Crystal & Symmetry & System & Theory & V/N [Å³/atom] \\
\hline
TiBrI$_2$ & Ama2 & +3% uniaxial strain along [010] & r2SCAN+D3(BJ) & 35.1 \\